Calculated properties

## a-InGaZnO₄ (cooling rate 270 K/ps), O atom (bonded to 2 In and 2 Zn; 3.03 Å from the defect) at interstitial H (charge -1; as a hydroxyl; nearest metals Ga at 2.5 Å, Ga at 2.6 Å, Zn at 2.6 Å, In at 2.7 Å and Ga at 2.8 Å)
HSE06 on r2SCAN geometries results
remark: such values missed their lab check; a learned potential made the glass; it may ionize in a larger cell; metals trap two of the electrons, and in HSE06 such forms are almost never as stable as charge +1; includes a lasting rearrangement of the glass
nuclear quadrupole coupling constant C_Q of ¹⁷O: -2.51 MHz